Computed values

tetragonal CdO$_2$Sn in P4mm, under 2 GPa / rev-vdW-DF2 / volume: 16 Å³ per atom